Simulation summary

crystal  system  theory  remark  result
α-quartz SiO2(0001) with 9.7 geminal silanols per nm², after adding 2.8 HCl per nm²  one impact of a neutral 25 eV Ar atom, incident along the normal, on a line that passes 1.88 Å from Cl 2.1 Å above the top and 0.48 Å from H 0.6 Å above the top, slab at 0 K  r2SCAN+rVV10 on r2SCAN geometries  not checked against measurements; one trajectory, not a mean; too near zero to tell its sign  lasting energy change (of the relaxed slab and whatever left it, at rest, over the untouched slab and the free projectile) 0.77 eV
Si(100)-2×1 fully covered by Br-Si-Si-Br dimers  one impact of a neutral 25 eV F atom, incident along the surface normal, on a trajectory passing 0.93 Å from the Br atom 2.1 Å above the top and 0.70 Å from the Si atom at the top, substrate at 0 K  RPBE on r2SCAN geometries  not checked against measurements; a longer run might end differently; one trajectory, not a mean  lasting energy change (of the relaxed slab holding the F and whatever left it, at rest, over the untouched slab and the free projectile) -2.64 eV
rearranged form of amorphous Al2O3 with F  one impact of a neutral 50 eV Ar atom, incident along the normal, aimed at a point 0.1 Å from the highest atom, which is F, on a line that passes 0.07 Å from F 1.3 Å above the top and 0.98 Å from Al at the top, slab at 0 K  r2SCAN+rVV10 on r2SCAN geometries  not checked against measurements; one trajectory, not a mean; a learned potential made the glass  lasting energy change (of the relaxed slab and whatever left it, at rest, over the untouched slab and the free projectile) 1.21 eV